DFT results

Q: What does LDA give for Al$_{2}$Si$_{2}$S$_{3}$O$_{3}$ (P1) (remark: doubtful: the cell and its end members may not have kept one structure)?
A: The energy of mixing from AlSiO3 and AlSiS3 in the P-31m structure is 96.52 meV/atom.

Q: What does HSE06 give for rutile VO$_{2}$(101) surface (9.5 Å film) (remark: doubtful)?
A: The calculated band gap is 0.8 eV.
As measured, bulk VO2 (phase not stated) has a band gap of 0.67 eV (semiconducting state, below transition).

Task: estimate the mBEEF result for a sheet of CoO8Cl2 (R-3) (1 layer).
Answer: calculated band gap 1.8 eV

Task: estimate the r²SCAN result for a N-on-O substitution (N$_{O}$) (5-fold site) in MgLa$_{2}$TiO$_{6}$ (C2/m) (1 in 18).
Answer: lattice constant a 9.652 Å, lattice constant b 5.531 Å, lattice constant c 5.598 Å, mean distance from the doped site to its 2 nearest neighbours 2.074 Å and change in volume per atom 0.738 %

Task: estimate the ωB97X result for a Se-on-S substitution (Se$_{S}$) in PdS (P4$_{2}$/mmc) (6.25% Se).
Answer: calculated widest gap near the Fermi level 5.237 eV and calculated gap between filled and empty levels 5.237 eV
As measured, undoped PdS (P42/m) has a band gap of 1.6 eV.

Q: What does PBEsol give for ScAl2B3N6 (P31m) (remark: doubtful)?
A: The hole mass (harmonic mean over directions) is 2.294 m_e.

Q: What does LDA give for a Sb-on-P substitution (Sb$_{P}$) in BaIrP (P2$_{1}$3) (1 in 16)?
A: The density of states within about 0.4 eV of the Fermi level is 0.306 states/eV per atom.

Q: What does AM05 give for a Pb-on-As substitution (Pb$_{As}$) (3-fold site) in As$_{3}$Se$_{2}$ (R$\bar{3}$m) (1 in 21) (remark: doubtful: it includes the strain energy of another functional's geometry)?
A: The substitution energy is -0.3 eV.

Q: What does HSE06 give for GdPd$_{2}$In(110) surface (Fm$\bar{3}$m) (9.5 Å film)?
A: The calculated band gap is 0.0 eV.

Q: What does MACE-MPA-0 (machine-learned potential) give for SnPb$_{3}$HgSe$_{5}$ (Cm)?
A: The highest zone-centre vibration of the computed cell is 142.0 cm⁻¹.

Q: What does HSE06 give for Co$_{2}$Pt$_{2}$Ni$_{3}$ (C2/m)?
A: The calculated band gap is 0.0 eV.

Q: What does r2SCAN+D3(BJ) give for a neutral Te vacancy (site 4 of 9) in Sc2Bi3SbTe9 (P1) (30-atom cell)?
A: The mean outward shift of the defect site's first shell of neighbours is -0.171 Å and the largest shift of a host atom is 0.527 Å.

Q: What does PET-OMat-S (machine-learned potential) give for Ni$_{2}$H (P$\bar{3}$m1)?
A: The formation energy is 0.0 eV/atom.
Experiment gives NiH0.5 (alloy) a formation enthalpy of -2.2 kJ/mol (298 K, calorimetry).

Q: What does PBEsol give for Fr5AuBr4 (I4/mmm)?
A: The volume is 49 Å³/atom.

Q: What does r²SCAN give for PbNbF$_{6}$(110) surface (Fm$\bar{3}$m) (9.4 Å film)?
A: The surface energy is 0.2 J/m2.

Task: estimate the mBJ result for Al on a lattice site (Al$_{C}$) (site 1 of 2) in graphite (C) (P6$_{3}$/mmc) (1 in 48) (remark: doubtful: the moment doesn't fit the electron count, so bands are partly filled on this k-mesh).
Answer: calculated gap between filled and empty levels 0.000 eV

Task: estimate the r²SCAN result for CsRbCaCl$_{4}$ (I4mm).
Answer: electron effective mass 0.45 m_e

Task: estimate the HSE06 result for EuZn$_{2}$Sn$_{2}$ (P4/nmm).
Answer: magnetic moment 1.4 μB/atom

Q: What does PBEsol give for a Pd-on-Ag substitution (Pd$_{Ag}$) (4-fold site) in Sr$_{2}$Ag$_{3}$InBi$_{4}$ (C222) (1 in 9)?
A: The density of states within about 0.4 eV of the Fermi level is 0.324 states/eV per atom.

Task: estimate the r2SCAN-L result for U$_{2}$PN$_{2}$ (P$\bar{3}$m1).
Answer: density of states within about 0.2 eV of the Fermi level 0.965 states/eV per atom, spin polarisation near the Fermi level 88.57 % and largest spin moment on one atom 1.498 μB
In the lab, it shows an ordered moment of 1.7 μB (for U, 4.2 K).

Q: What does r²SCAN give for Ta$_{2}$Nb$_{5}$MoAsP$_{7}$ (Cm) (close pair)?
A: The interaction energy of the pair (negative for attraction) is 0.046 eV.

Task: estimate the PBEsol+D3 result for RbAlS2 (C2/c).
Answer: hole mass (harmonic mean over directions) 1.377 m_e

Task: estimate the HSE06 result for a Hf-on-Ca substitution (Hf$_{Ca}$) in infinite-layer CaCuO$_{2}$ (1 in 8) (remark: doubtful).
Answer: substitution energy -2.3 eV

Task: estimate the optPBE-vdW result for Cl substituting for Se in Cd2SnS2Se (P3m1) (1 in 4) (remark: doubtful: it includes the strain energy of another functional's geometry).
Answer: substitution energy -0.6 eV